compound  space group  system  theory  remark  substitution energy [eV]
Fe5CoGe6  P2/m, monoclinic  point defect Si_Ge (next to 2 Co and 4 Fe), sublattice concentration 1/12  MACE-MPA-0 (machine-learned potential)  -  -0.42
In4Al2P5As  Pmm2  Ga substituting for Al (site 1 of 2), 1 in 4  DFT-PBEsol  -  0.40
BaZnGa  P63/mmc, hexagonal  point defect Ca_Ba, sublattice concentration 1/8  hybrid DFT (HSE06)  -  0.14
Y3Sc4N7  R-3m, rhombohedral  point defect Sr_Y (site 1 of 2), sublattice concentration 1/9  DFT-PBEsol  doubtful: it relaxed to a cell whose proportions differ from the given one's by over 8%  3.76
ZrMoSe3Te  P3m1, trigonal  point defect Sb_Se (site 2 of 3), sublattice concentration 1/12  LAK  doubtful: it includes the strain energy of another functional's geometry  1.43
Zr8C3N2  C2/m, monoclinic  point defect O_C (site 2 of 2), sublattice concentration 1/6  DFT (r2SCAN)  -  -2.87
Li2VF6  P42/mnm  Zn substituting for Li, 1 in 8  DFT-PBEsol  -  2.08
ScHf2Pt2  P4/mbm, tetragonal  point defect Mg_Sc, sublattice concentration 1/6  PET-OMat-S (machine-learned potential)  -  0.09